Calculated properties

WTiCN (P-3m1), +0.75% biaxial strain in the (0001) plane; DFT (r2SCAN) (remark: doubtful: it includes the strain energy of another functional's geometry); strain energy -3.012 meV per atom
WSeS, 2D slab, uniaxial strain εxx = +1.5%, x ∥ shortest lattice vector; PET-MAD-S 1.6 (machine-learned potential); strain energy 2.618 meV per atom; uniaxial membrane stress (negative in compression) 1.827 N/m
AgP2 (P21/c), +3% shear strain between [001] and [010]; SevenNet-0 (machine-learned potential); strain energy 0.808 meV per atom; τ 0.458 GPa
RuNbO4 (Cmmm, #65), (100) in-plane biaxial strain of +2.4%, no out-of-plane cell relaxation; MACE-MPA-0 (machine-learned potential); strain energy 19.62 meV per atom; half-trace of the in-plane stress tensor (compression negative) 10.78 GPa
Ga3P2As (P3m1, #156), uniaxial strain ∥ [0001]: +2.25%; DFT (PBEsol); strain energy 4.751 meV per atom; uniaxial stress σ (positive in tension) 3.207 GPa
CuPt-ordered GaP0.5As0.5, biaxial ε∥ = +2%, (0001) plane; MACE-MPA-0 (machine-learned potential); strain energy 8.396 meV per atom; half-trace of the in-plane stress tensor (compression negative) 2.932 GPa
Sn3S4Se2 (P-3m1, #164), biaxial ε∥ = +0.75%, (0001) plane; MACE-MPA-0+D3(BJ) (machine-learned potential); strain energy 1.232 meV per atom; half-trace of the in-plane stress tensor (compression negative) 1.091 GPa
HfWN2 (P-6m2, #187), applied [0001]–[11-20] shear of +3.38%; PET-OMat-S (machine-learned potential); strain energy 5.680 meV per atom; τ 5.004 GPa
Ta2WMoP4 (Pmm2, #25), uniaxial strain ∥ [100]: -0.5%; PET-OMAD-S (machine-learned potential); strain energy 0.226 meV per atom; uniaxial stress σ (positive in tension) -0.989 GPa
NbMoRu2 (P4/mmm), +1.5% biaxial strain in the (100) plane; DFT (PBEsol) (remark: doubtful); strain energy 9.555 meV per atom
ordered Sn0.5Si0.5O2 (C2, #5), uniaxial strain ∥ [010]: -0.75%; DFT (PBEsol); strain energy 0.159 meV per atom; uniaxial stress σ (positive in tension) -0.239 GPa
SiO2 (P6222), -1% uniaxial strain along [0001]; DFT (r2SCAN); strain energy 0.487 meV per atom; uniaxial stress σ (positive in tension) -1.033 GPa
Mn3FeNi12 (P4/mmm), +1.5% biaxial strain in the (001) plane; SevenNet-l3i5 (machine-learned potential); strain energy 2.851 meV per atom; half-trace of the in-plane stress tensor (compression negative) 2.636 GPa
GeBiSb3Te7 (P3m1, #156), biaxial ε∥ = +0.75%, (0001) plane; rev-vdW-DF2; strain energy 0.751 meV per atom; half-trace of the in-plane stress tensor (compression negative) 0.512 GPa
Al2InGaO6 (R3), -2% biaxial strain in the (0001) plane; SevenNet-0 (machine-learned potential); strain energy 10.99 meV per atom; half-trace of the in-plane stress tensor (compression negative) -8.997 GPa
YHfRu2 (P4/mmm, #123), biaxial ε∥ = -2.4%, (001) plane; MACE-MPA-0 (machine-learned potential); strain energy 22.28 meV per atom; half-trace of the in-plane stress tensor (compression negative) -8.194 GPa